With transition-state theory on r2SCAN+rVV10, we obtain for Mo(CO)6 adsorbed on a full inhibitor layer of benzotriazole (bound by benzotriazole → C6H4N3* + ½ H2; 5.0 per nm²) on bare TiN(100) (1.78 nm² cell, gas at 10 Pa) (remark: not checked against measurements; with estimated vibrations) a log10(equilibrium coverage) of the molecularly adsorbed species at 250 °C, as a fraction of sites and with reactions neglected of -9.6. Calculations on the reaction O-H* + Y(MeCp)3 → O-Y(MeCp)2* + MeCpH (Y(MeCp)3 = tris(methylcyclopentadienyl)yttrium) on amorphous HfO$_{2}$ film surface with an areal OH density of 6.7/nm² (lateral cell area: 1.19 nm²) with optB88-vdW//r2SCAN+rVV10 (remark: not checked against measurements; one patch of a glass that a learned potential made) yield an energy of the separated products relative to the separated reactants of -1.89 eV. Calculations on the reaction Hf(NMe2)4 → C8H23HfN4* + H* (by C-H scission; Hf(NMe2)4 = tetrakis(dimethylamido)hafnium) at a full inhibitor layer of aniline (bound by aniline → C6H6N* + ½ H2; 2.7 per nm²), less one molecule per cell, on clean W(110) (lateral cell area: 1.48 nm²) with rev-vdW-DF2//r2SCAN+rVV10 (remark: not checked against measurements) yield an apparent activation energy relative to the separated reactants of -0.16 eV, an activation energy E$_{a}$ referenced to the adsorbed state of 0.72 eV, an E$_{TS}$(inhibited) − E$_{TS}$(uninhibited), each at its best site of 2.88 eV and a reaction energy to the adsorbed products, relative to the separated reactants of -1.37 eV. With transition-state theory on r2SCAN+rVV10, we obtain for H2 adsorbed on methylated amorphous SiO2 (a model of SiOCH), with 2.8 Si-CH3 and 1.4 OH per nm², carrying the product of O-H* + Mo(MeCp)(CO)2(NO) → O-Mo(CO)2(NO)* + MeCpH (supercell area 1.45 nm², p$_{gas}$ = 10 Pa) (remark: not checked against measurements; one patch of a glass that a learned potential made; the slab may have a lower form) a log10(equilibrium coverage) of the molecularly adsorbed species at 250 °C, as a fraction of sites and with reactions neglected of -9.6. Calculations on the reaction Ru(tmm)(CO)3 → Ru(tmm)(CO)2* + CO* (Ru(tmm)(CO)3 = tricarbonyl(trimethylenemethane)ruthenium) at a full inhibitor layer of (dimethylamino)trimethylsilane (bound by SiMe3(NMe2) → SiC3H9* + C2H6N*; 1.1 per nm²) on Ru(0001) with O adatoms occupying 25% of the hcp hollow sites in a (2×2) array (supercell area 1.76 nm², p$_{gas}$ = 10 Pa) with transition-state theory on optB88-vdW//r2SCAN+rVV10 (remark: not checked against measurements; a higher saddle may lie on the way; from a constrained structure, not a true saddle; the inhibitors move aside, over an unknown barrier; with estimated vibrations) yield a decadic logarithm of the rate coefficient in s⁻¹ for reaction out of the adsorbed state at 250 °C of 8.1.